BaB2C2 [P4/mbm]
functional: DFT-r2SCAN
ε_2^inter(3 eV): 3.5
ε_2^inter(5 eV): 3.6

V2Mo5 [C2/m]
functional: DFT-r2SCAN
R(450 nm): 58 %
R(550 nm): 59 %
R(633 nm): 59 %
R(650 nm): 60 %

RbEuGeS4 [P21]
functional: r²SCAN+rVV10
Ge–S nearest-neighbor distance: 2.19 Å
Eu–S nearest-neighbor distance: 2.85 Å
Rb–S nearest-neighbor distance: 3.31 Å

PdCrF6 [R-3]
functional: r²SCAN+U
B_0: 51 GPa

BaAgTaS4 [P21/m]
functional: r²SCAN+rVV10
Ag 4d orbital occupancy per atom: 9.8
occupied Ag 4d band center relative to the valence band maximum: -3.00 eV
Ba 5p orbital occupancy per atom: 6.0
occupied Ba 5p band center relative to the valence band maximum: -12.56 eV
Ta 5d orbital occupancy per atom: 3.7
S 3p orbital occupancy per atom: 4.8

Ti2Ta2In [I4/mmm]
functional: DFT-r2SCAN
ε_2^inter(0.5 eV): 35
ε_2^inter(0.75 eV): 23
ε_2^inter(1 eV): 31
ε_2^inter(1.25 eV): 30
ε_2^inter(1.5 eV): 35
ε_2^inter(2 eV): 21

Zr2TiAl [P4/mmm]
functional: DFT-r2SCAN
Zr–Al nearest-neighbor distance: 3.01 Å
Zr–Ti nearest-neighbor distance: 3.01 Å

SrW2Si2C [P4/mmm]
functional: DFT-r2SCAN
W–C nearest-neighbor distance: 2.10 Å
minimum Si–Si interatomic distance: 2.52 Å
Sr–C nearest-neighbor distance: 2.80 Å

Sc2MgHf [R3m]
functional: DFT-r2SCAN
Sc 3d orbital occupancy per atom: 1.9
occupied Sc 3d band centre relative to E_F: -0.97 eV
Hf 5d orbital occupancy per atom: 3.1
occupied Hf 5d band centre relative to E_F: -1.25 eV

Sr2RhIrAl4 [Amm2]
functional: DFT-r2SCAN
remark: metallic, and in good metals electrons carry most of the heat
Pugh's ratio B/G: 1.66
longitudinal sound velocity: 4.56 km s⁻¹
S-wave velocity V_S: 2.64 km s⁻¹
mean sound velocity v_m: 2.93 km s⁻¹
θ_D: 310 K
κ_ph,min: 0.69 W/mK

Pr2Co12P7 [P-6]
functional: DFT-r2SCAN
remark: metallic, and in good metals electrons carry most of the heat
Pugh's ratio B/G: 1.81
longitudinal sound velocity: 6.48 km s⁻¹
S-wave velocity V_S: 3.65 km s⁻¹
mean sound velocity v_m: 4.06 km s⁻¹
θ_D: 523 K
κ_ph,min: 1.4 W/mK

Ca4PtZn3 [Pmm2]
functional: DFT-r2SCAN
44 component of the elastic stiffness tensor in Voigt notation: 22.0 GPa
55 component of the elastic stiffness tensor in Voigt notation: 20.3 GPa
66 component of the elastic stiffness tensor in Voigt notation: 26.0 GPa